Al4AgTi5 (No. 123)
functional: DFT (r2SCAN)
D(E_F): 0.62 per eV per atom

YLaSb2 (No. 166)
functional: r²SCAN+rVV10
D(E_F): 0.10 per eV per atom

CaAcZnGa (F-43m)
functional: DFT (r2SCAN)
D(E_F): 0.36 per eV per atom

Os4PuP12 (No. 204)
functional: DFT (r2SCAN)
D(E_F): 0.15 per eV per atom

Nb5MnRu6 (Immm)
functional: DFT (r2SCAN)
D(E_F): 0.59 per eV per atom

ZnCu8Ge2 (No. 71)
functional: DFT (r2SCAN)
D(E_F): 0.29 per eV per atom

GeSb3Te6 (No. 11)
functional: r²SCAN+rVV10
D(E_F): 0.34 per eV per atom

PdNi3Ca2Ge4 (No. 115)
functional: DFT (r2SCAN)
D(E_F): 0.52 per eV per atom

LiCo5Se8 (F-43m)
functional: DFT (r2SCAN)
D(E_F): 0.31 per eV per atom

YLaAs2 (No. 123)
functional: r²SCAN+rVV10
D(E_F): 0.055 per eV per atom

Ga3CoSc (No. 221)
functional: DFT (r2SCAN)
D(E_F): 0.37 per eV per atom

ZnBiSr2O5 (No. 36)
functional: DFT (r2SCAN)
D(E_F): 0.20 per eV per atom

ZnFe2MnC (No. 123)
functional: DFT (r2SCAN)
D(E_F): 0.50 per eV per atom

La2NiIr4Sn3 (P-4m2)
functional: DFT (r2SCAN)
D(E_F): 0.52 per eV per atom

AlIr2Hf2 (No. 71)
functional: DFT (r2SCAN)
D(E_F): 0.60 per eV per atom

Sn3Cu2 (No. 194)
functional: DFT (r2SCAN)
D(E_F): 0.39 per eV per atom

CsCl-type lead telluride
functional: r²SCAN+rVV10
D(E_F): 0.58 per eV per atom

In2Pd6B (No. 123)
functional: DFT (r2SCAN)
D(E_F): 0.38 per eV per atom

CrYbSb3 (No. 57)
functional: DFT (r2SCAN)
D(E_F): 0.44 per eV per atom

IrCaTl2O6 (No. 14)
functional: DFT (r2SCAN)
D(E_F): 0.20 per eV per atom

Ru4Ho3Si12 (No. 64)
functional: DFT (r2SCAN)
D(E_F): 0.20 per eV per atom

Sr8Mg (I4/mmm)
functional: DFT (r2SCAN)
D(E_F): 1.10 per eV per atom

Sc2MoRu3 (Cmmm)
functional: DFT (r2SCAN)
D(E_F): 0.37 per eV per atom

Sr6Ca2Mn3Fe5O24 (P2)
functional: r²SCAN+U
D(E_F): 0.11 per eV per atom